compound	case	method	remark	result
Al-doped t-HfO₂ (P42/nmc) with 6.25% cation substitution, 1.56% charge-compensating and 3.12% uncompensated O vacancies per O site	no applied stress, one SQS realization with cell contents Hf₃₀Al₂O₆₁	r²SCAN+rVV10	this method missed its lab check; the tetragonal cell is distorted, and is tetragonal only on average	mean static dielectric constant at fixed strain 25.7; ε_min^S (static, smallest principal value) 20.4; intermediate principal value of the clamped static dielectric tensor 27.5; largest principal static dielectric constant at fixed strain 29.3
ZrO₂ in the polar orthorhombic Pca2_1 structure with Al replacing 6.25% and Ga replacing 6.25% of the cations, charge-balanced by vacancies on 3.12% of the O sites	no applied stress, one SQS realization with cell contents Zr₂₈Al₂Ga₂O₆₂	LDA	the polar phase is strongly distorted	mean static dielectric constant at fixed strain 31.7; static k value along the long a-axis at fixed strain 21.0; low-frequency dielectric constant along [010], clamped cell 29.2; static dielectric constant along the polar c axis at fixed strain 44.9